Computed values

[SevenNet-l3i5 (machine-learned potential)] LaCo2Ga5 in Immm, #71: formation energy = -0.47 eV/atom
[LDA] Ga2SbS4 in I4/m: formation energy = -0.51 eV/atom
[vdW-DF3-opt2] CuGeAsSe in R3m, #160: formation energy = -0.12 eV/atom
[PBEsol] chalcopyrite ZnGeP2: formation energy = -0.21 eV/atom; vs expt.: formation enthalpy -96.7 kJ/mol
[r²SCAN-L] Co2AgSn4 in R-3m, #166: formation energy = 0.03 eV/atom
[r2SCAN] RbAuICl in R3m, #160: formation energy = -1.11 eV/atom
[PET-OMat-S (machine-learned potential)] LiTaIrIn in F-43m, #216: formation energy = -0.42 eV/atom
[r2SCAN] ZnCoB in P4/nmm, #129: formation energy = -0.01 eV/atom
[rVV10] InSb3STe5 in Cm, #8: formation energy = -0.18 eV/atom
[r2SCAN] Ru4CN2O in P2/m: formation energy = 0.51 eV/atom
[r2SCAN] Ti2VAu in P4/mmm, #123: formation energy = -0.27 eV/atom
[HSE06] LiAgB2S4 in I-4, #82: formation energy = -0.61 eV/atom
[MACE-MPA-0 (machine-learned potential)] RbGaGeBrCl5 in P1, #1: formation energy = -1.29 eV/atom
[r2SCAN] Rb2Na2ZrS3Se in P1, #1: formation energy = -1.54 eV/atom
[r²SCAN+SOC] FeB-type HfSi in Pnma: formation energy = -0.86 eV/atom; vs expt.: formation enthalpy -142 kJ/mol (298 K)
[SCAN+rVV10] Cd3Te2Se in Cm, #8 (remark: doubtful: it includes the strain energy of another functional's geometry): formation energy = -0.50 eV/atom
[LDA] CaScGa in P63/mmc (remark: doubtful: it includes the strain energy of another functional's geometry): formation energy = -0.39 eV/atom
[PBEsol] ZnB2SiO6 in R-3, #148: formation energy = -2.33 eV/atom
[PET-MAD-S 1.6 (machine-learned potential)] Sn5Ge4Si3 in P3m1, #156: formation energy = 0.13 eV/atom
[r2SCAN] AgZn2GaO4 in I-42m, #121: formation energy = -1.47 eV/atom
[LDA] CoCu5 in Cmmm (remark: doubtful: it includes the strain energy of another functional's geometry): formation energy = 0.14 eV/atom
[r2SCAN] ScVF6 in Fm-3m, #225: formation energy = -3.73 eV/atom
[mBEEF] Re3S5Te in Cm, #8 (remark: doubtful: it includes the strain energy of another functional's geometry): formation energy = -0.08 eV/atom
[r²SCAN+rVV10] Zr2PdSi2 in Immm, #71: formation energy = -1.00 eV/atom
[SCAN+rVV10] ordered InP0.2As0.6Sb0.2 in Imm2, #44: formation energy = -0.24 eV/atom
[HSE06] Cs2NaZnF6 in Fm-3m: formation energy = -2.37 eV/atom
[r2SCAN] NaSr2AcTe3Se in Pm, #6: formation energy = -1.92 eV/atom
[PBEsol] GeSi8C in R3m, #160: formation energy = 0.20 eV/atom
[HSE06] CdHgZnSe3 in Cm: formation energy = -0.63 eV/atom
[PBEsol] TaAg3 in P-6m2, #187: formation energy = 0.15 eV/atom
[PET-MAD-S 1.6 (machine-learned potential)] PtPd2Au in P4/mmm, #123: formation energy = -0.02 eV/atom
[PBEsol] AuCuGa2O4 in P-6m2, #187: formation energy = -1.30 eV/atom